CaPd2Ge2 [I4/mmm, tetragonal] was studied in PET-MAD-S 1.6 (machine-learned potential), where its V/N equals 18.8 Å³ per atom.
In the lab, unstrained HfO2 (phase not stated) shows a band gap of 5.8 eV (approximate). Within TPSS, HfO2 [Pbca] (+0.8% biaxial strain in the (001) plane) is found to have a computed band gap of 4.05 eV.
Within PET-OMAD-S (machine-learned potential), ScTaInC [P63mc] is found to have an elastic modulus C44 of 72.87 GPa.
Experiment gives FeSi (P213) a Debye temperature of 515 K (calorimetric). Within PBE, B20 iron monosilicide is found to have a VRH Poisson's ratio of 0.238, an aggregate compressional wave velocity VP of 7.996 km s⁻¹, a transverse sound velocity vt of the polycrystalline aggregate of 4.686 km s⁻¹ and a Debye temperature from elastic constants of 695.6 K.
MgZnSi2N4 [Pc, monoclinic] was studied in PET-MAD-S 1.6 (machine-learned potential), where its V/N equals 10.4 Å³ per atom.
Sn3CGe2 [I-4m2, tetragonal] was studied in PBEsol, where its DOS within ~0.2 eV of EF equals 0.166 states/eV per atom.
InGa2AlO6 [Cm, monoclinic] ((001)-plane biaxial strain: +1.5%, cell clamped out of plane) was studied in MACE-MPA-0 (machine-learned potential), where its elastic strain energy equals 5.318 meV per atom and its mean in-plane stress σ∥ (positive = tensile) equals 4.757 GPa.
Within PBEsol, Hf2GeTiO8 [Pmm2, orthorhombic] (lattice fixed to that of Hf2ZrTiO8) is found to have a computed minimum direct energy gap of 1.132 eV.
Within PBEsol, Ti3CrCN3 [Cm, monoclinic] (-3% strain along [001], no Poisson relaxation) is found to have a DOS within ~0.2 eV of EF of 0.266 states/eV per atom, a spin polarization near the Fermi level of -46.67 %, a maximum atom-resolved spin moment of 1.464 μB, an elastic strain energy of 15.03 meV per atom and a uniaxial stress (tension positive) of -18.13 GPa.
Within PBEsol, BaCdF2Cl2 [R-3m, rhombohedral] (lattice fixed to that of BaHgF2Cl2) is found to have a mean nearest-neighbour distance of 2.423 Å and a mean distance between the cadmium site and the 2 closest atoms of 2.352 Å.
Within Stillinger-Weber (force field), HgZnSSe [R3m, rhombohedral] is found to have an isotropic shear modulus μ (Hill approximation) of 25.95 GPa, a Young's modulus (Voigt–Reuss–Hill average) of 69.30 GPa, an elastic modulus C11 of 107.8 GPa, an elastic modulus C12 of 52.51 GPa, an elastic modulus C13 of 49.70 GPa and an elastic modulus C33 of 113.0 GPa.
Within Stillinger-Weber (force field), zinc blende cadmium(II) telluride [F-43m, cubic] (under uniaxial strain of +1.6% in the [001] direction) is found to have an elastic strain energy of 0.885 meV per atom and a uniaxial stress (tension positive) of 0.519 GPa.
Within r2SCAN, In3GaSe4 [Cmmm, orthorhombic] (+3% strain along [001], no Poisson relaxation) (remark: doubtful) is found to have an elastic strain energy of 5.208 meV per atom.
An atomically thin sheet of Mo2SSe3 (+1% in-plane uniaxial strain perpendicular to the shortest lattice vector) was studied in PBE (remark: doubtful), where its electron affinity equals 3.94 eV.
Within PET-OMat-S (machine-learned potential), Cs5Cd2As3 [I4/mmm, tetragonal] is found to have a bulk modulus K of 18 GPa.
Within PBE, CrNbS4 [Cmmm, orthorhombic] (FM) is found to have a DOS within ~0.4 eV of EF of 0.475 states/eV per atom, a spin polarization near the Fermi level of 35.01 % and a maximum atom-resolved spin moment of 2.197 μB.